First-principles data

With MACE-MPA-0 (machine-learned potential), we obtain for Ag3O2 (R-3m) a lowest q = 0 optical phonon frequency ν$_{opt}$ (minus sign if imaginary) of 73.65 cm^-1.

With DFT-r2SCAN, we obtain for ScCuO$_{3}$ (Pbcm, no. 57) an E$_{f}$ of -2.20 eV/atom.

Calculations on ordered MgSn$_{0.5}$Si$_{0.5}$N$_{2}$ (I-4, no. 82) (uniaxially strained by -2% along [001]) with DFT-PBEsol yield a static relative permittivity of 9.5.

With HSE06+D3, we obtain for C$_{2}$H$_{3}$P (Cmc2$_{1}$, no. 36) (remark: doubtful: two programs disagree under rVV10) a unit cell dimension a of 6.539 Å.

Calculations on Sr2In6Pb (P-3m1) with DFT-PBEsol yield a B$_{0}$ of 40 GPa.

Calculations on La$_{4}$Rh$_{4}$InPb (C2/m, no. 12) with DFT-PBEsol yield a volume per atom of 23.0 Å^3/atom.

With rev-vdW-DF2, we obtain for Ta2GeSeTe (P3m1) a lowest q = 0 optical phonon frequency ν$_{opt}$ (minus sign if imaginary) of 83.21 cm^-1.

Calculations on FeCr$_{2}$Te$_{4}$ (C2/m, no. 12) with PET-OMat-S (machine-learned potential) yield a volume per atom of 22.9 Å^3/atom.

Calculations on a sheet of AlSe (+2% biaxial strain in its plane) with HSE06@PBE yield an electron affinity χ of 3.59 eV.

With DFT-r2SCAN, we obtain for Ti (Pm-3n, no. 223) a DOS near E$_{F}$ (about ±0.2 eV) of 1.442 states/eV per atom, a spin polarisation of the electronic states near the Fermi level of -31.74 %, a G$_{Hill}$ of 10.84 GPa, a Young's modulus (Voigt–Reuss–Hill average) of 31.37 GPa, a C11 of 131.5 GPa and a C12 of 83.71 GPa. As measured, Ti (P63/mmc) has a shear modulus of 45 GPa. As measured, Ti (α (hcp), P63/mmc) has a Young's modulus of 107 GPa (298 K).

With DFT-r2SCAN, we obtain for Sn$_{5}$Ge$_{10}$Pb (P3m1, no. 156) (-1% equibiaxial strain in (0001)) a calculated E$_{gap}$ of 0.00 eV.

With optB88-vdW, we obtain for L12 Ni$_{3}$Sn (+1% biaxial strain in (001), no Poisson relaxation) (remark: doubtful: the average over energy may be far from the value at the Fermi level itself, and can even change the other way) a DOS near E$_{F}$ (about ±0.2 eV) of 0.757 states/eV per atom.